Simulation summary

## amorphous In-Ga-O with In:Ga = 1:1, O atom (neighbours Ga at 1.87 Å (which has 4 O), In at 2.04 Å (4 O), In at 2.20 Å (4 O); 2.53 Å from the defect) at an O vacancy (charge 0; the missing O was bonded to 3 In; nearest metals In at 1.8 Å, In at 2.0 Å, In at 2.0 Å, Ga at 3.2 Å and In at 3.6 Å)
LAK with a full core hole on r2SCAN geometries results
remark: such values missed their lab check; a learned potential made the glass
O K-edge absorption onset shift relative to the same atom without the defect: -0.18 eV
ΔE_centroid (O K-edge XAS, relative to the same atom without the defect): -0.04 eV

## non-crystalline InGaZnO4, O atom (neighbours Ga at 1.91 Å (which has 4 O), Zn at 1.93 Å (4 O), Zn at 2.13 Å (4 O), In at 2.18 Å (3 O); 2.52 Å from the defect) at an O vacancy (charge 0; the missing O was bonded to 3 In and 1 Zn; nearest metals In at 1.3 Å, In at 2.1 Å, Zn at 2.2 Å, In at 2.9 Å and Ga at 3.0 Å)
LAK with a full core hole on r2SCAN geometries results
remark: such values missed their lab check; a learned potential made the glass
O K-edge absorption onset shift relative to the same atom without the defect: -0.03 eV
ΔE_centroid (O K-edge XAS, relative to the same atom without the defect): -0.17 eV

## amorphous 4:2:3 indium-gallium-zinc oxide, O atom (neighbours Zn at 2.02 Å (which has 5 O), In at 2.09 Å (4 O), In at 2.32 Å (5 O), In at 2.33 Å (5 O); 2.53 Å from the defect) at an O vacancy (charge +2; the missing O was bonded to 1 In, 1 Ga and 1 Zn; nearest metals Zn at 2.1 Å, Ga at 2.4 Å, In at 2.5 Å, In at 3.0 Å and Zn at 3.0 Å)
r2SCAN with half a core hole results
remark: such values missed their lab check; a learned potential made the glass
O K-edge absorption onset shift relative to the same atom without the defect: -0.77 eV
ΔE_centroid (O K-edge XAS, relative to the same atom without the defect): -0.27 eV

## amorphous In-Ga-Zn oxide (In:Ga:Zn = 1:2:1), O atom (neighbours Ga at 1.84 Å (which has 4 O), Ga at 1.89 Å (4 O), In at 2.17 Å (5 O); 2.66 Å from the defect) at an O vacancy (charge 0; the missing O was bonded to 3 Ga; nearest metals Ga at 1.6 Å, Ga at 1.6 Å, Ga at 2.4 Å, Ga at 3.2 Å and Zn at 3.4 Å)
LAK with a full core hole on r2SCAN geometries results
remark: such values missed their lab check; a learned potential made the glass
O K-edge absorption onset shift relative to the same atom without the defect: -0.23 eV
ΔE_centroid (O K-edge XAS, relative to the same atom without the defect): 0.07 eV

## amorphous 2:1:2 indium-gallium-zinc oxide, O atom (of those within 4 Å) whose 1s level changes most at an O vacancy (charge 0)
r2SCAN with half a core hole results
remark: such values missed their lab check; a learned potential made the glass; some sites may ionize in a larger cell
O K-edge onset shift relative to the same atom without the defect, averaged over 16 sites: -0.37 eV
shift of the O K-edge absorption threshold with respect to the same atom in the absence of the defect, minimum across 16 sites: -1.46 eV
defect-induced shift of the O K-edge XAS onset for the same atom (highest of 16 sites): 0.42 eV
standard deviation (1σ) of the O K-edge absorption onset shift over 16 sites: 0.43 eV
shift in the O K-edge absorption threshold from that of the same atom with no defect, average of the 4 sites with bonds to 2 gallium and 1 zinc atoms: -0.35 eV
shift in the O K-edge absorption threshold from that of the same atom with no defect, average of the 4 sites with bonds to 2 indium and 2 zinc atoms: -0.10 eV

## amorphous 3:1:2 indium-gallium-zinc oxide, O atom (neighbours Zn at 1.89 Å (which has 4 O), In at 2.06 Å (5 O), In at 2.14 Å (5 O), In at 2.52 Å (6 O); 3.4 Å from the defect) at an O vacancy (charge 0; the missing O was bonded to 2 In, 1 Ga and 1 Zn; nearest metals In at 1.5 Å, In at 1.7 Å, Ga at 2.3 Å, Zn at 2.9 Å and Ga at 3.4 Å)
r2SCAN with a full core hole results
remark: such values missed their lab check; a learned potential made the glass; includes a lasting rearrangement of the glass
O K-edge absorption onset shift relative to the same atom without the defect: -0.10 eV
ΔE_centroid (O K-edge XAS, relative to the same atom without the defect): 0.33 eV

## amorphous In2O3, O atom (of a hydroxyl; neighbours In at 2.25 Å (which has 5 O), In at 2.30 Å (6 O), In at 2.35 Å (6 O); H at 0.996 Å; 1.0 Å from the defect) at interstitial H (charge +1; as a hydroxyl; nearest metals In at 2.6 Å, In at 2.6 Å, In at 2.9 Å, In at 3.0 Å and In at 3.2 Å)
r2SCAN with a full core hole results
remark: such values missed their lab check; a learned potential made the glass
O K-edge absorption onset shift relative to the same atom without the defect: 1.95 eV
ΔE_centroid (O K-edge XAS, relative to the same atom without the defect): 1.18 eV

## amorphous In-Zn-O with In:Zn = 1:1, O atom (neighbours Zn at 1.99 Å (which has 3 O), In at 2.08 Å (5 O), In at 2.11 Å (5 O), Zn at 2.42 Å (4 O); 2.39 Å from the defect) at an O vacancy (charge 0; the missing O was bonded to 1 In and 3 Zn; nearest metals Zn at 1.5 Å, Zn at 1.7 Å, Zn at 1.7 Å, Zn at 2.7 Å and In at 3.0 Å)
r2SCAN with half a core hole results
remark: such values missed their lab check; a learned potential made the glass; it may ionize in a larger cell; includes a lasting rearrangement of the glass
O K-edge absorption onset shift relative to the same atom without the defect: -0.66 eV
ΔE_centroid (O K-edge XAS, relative to the same atom without the defect): -0.44 eV